First-principles data

We ran r2SCAN+SOC on an Au-for-Cu substitution (Au<sub>Cu</sub>) in Zr<sub>3</sub>PdCu<sub>2</sub>Al<sub>3</sub> [P-62m] (1 out of 12) and found that its mean density of states in a window of roughly ±0.4 eV centred on E<sub>F</sub> is 0.493 states/eV per atom.
When a vanadium-for-Ir substitution in CaIrO<sub>3</sub> (calcium iridate) [P6<sub>3</sub>22] (1 out of 6) is calculated with HSE, the mean density of states in a window of roughly ±0.4 eV centred on E<sub>F</sub> is 0.066 states/eV per atom.
When a neutral N interstitial defect (N<sub>i</sub>) in ScNb<sub>2</sub>Rh<sub>9</sub> [P4/mmm] (48-site supercell) is calculated with GGA-PBEsol, the mean density of states in a window of roughly ±0.4 eV centred on E<sub>F</sub> is 0.681 states/eV per atom.
When TiPt<sub>4</sub>Se<sub>10</sub> [P-3m1] is calculated with GFN1-xTB (tight binding), the mean density of states in a window of roughly ±0.4 eV centred on E<sub>F</sub> is 0.629 states/eV per atom.